MS-PBEl gives InTe2Y [Pm, no. 6] (keeping the YAlTe2 lattice) a calculated energy gap of 0.00 eV.

GGA-PBEsol predicts that Na2SbTe4Y [P2/m, no. 10] has a bulk modulus B0 of 31 GPa.

r²SCAN predicts that ordered Mg2Ta0.5Nb0.5N3 [Cm, no. 8] (+1.6% (100) biaxial strain) has a lowest Γ-point phonon frequency excluding acoustic modes (imaginary reported as negative) of 153.0 1/cm, an ε∞ (isotropic average) of 5.060 and an orientationally averaged refractive index in the long-wavelength limit of 2.249.

TPSS predicts that Mg2NiZn [P4/mmm, no. 123] has an atomic volume of 15.4 A^3/atom.

HSE06 gives MnFe2Al3 [Cmmm] a net spin moment of 0.00 μB per atom.

GGA-PBEsol gives OPScSe2Te [P1, no. 1] a ΔHf of -0.99 eV atom⁻¹.

AM05 predicts that MgCaO2 [R3m] (at 4 GPa) has an atomic volume of 14.1 A^3/atom.

BLYP gives AuClRb2 [R-3m, no. 166] an atomic volume of 43.8 A^3/atom.

HSE06 gives La2In3AgS8 [Imm2] an atomic volume of 25.9 A^3/atom.

PET-OMAD-S (machine-learned potential) gives AgClSrTe [P4/nmm, no. 129] a bulk modulus B0 of 38 GPa.

HSE06 gives HfLi2P2 [P-3m1, no. 164] an atomic volume of 16.7 A^3/atom.

PET-OMat-S (machine-learned potential) gives YTiF6 [Fm-3m] a Hill-averaged shear modulus GH of 32.54 GPa, a Hill-averaged Young's modulus of 86.38 GPa, an elastic stiffness c11 of 211.2 GPa, an elastic stiffness c12 of 19.33 GPa, an elastic stiffness c44 of 12.52 GPa and a VRH Poisson's ratio of 0.327.